Simulation summary

When the (110) surface of CdO (space group F-43m) (9.1 Å film) is calculated with GGA-PBE, the nearest-neighbor distance averaged over all atoms is 2.162 angstrom, the slab thickness d between the centres of the outermost atoms is 7.256 angstrom and the closest atom–atom distance is 2.091 angstrom.